First-principles data

Formula  Symmetry  Case  Theory  Remark  Result
SnGeS3  P21/c, No. 14  sheet, layer count 1  rev-vdW-DF2  doubtful: two programs disagree under rev-vdW-DF2  harmonic mean of the directional hole effective masses 1.252 m₀
Zr2Pt2Ga intermetallic  C2/c, No. 15  (100) surface, film thickness 17.7 Å  MS-PBEl  -  electron work function 3.7 eV
Ta3Pt4 intermetallic  -  (110) film, approximately 7 Å thick, with Mo on the outermost Ta sites  DFT-PBEsol  -  average DOS within approximately ±0.2 eV of the Fermi level 1.079 states/eV per atom; spin polarization near EF 5.40 %; largest atomic spin magnetic moment 0.391 Bohr magnetons
Hf3ZrN2  C2/m  C substituting for N (next to 4 Hf and 2 Zr), 1 in 12  r2SCAN+rVV10  -  average DOS within approximately ±0.4 eV of the Fermi level 0.632 states/eV per atom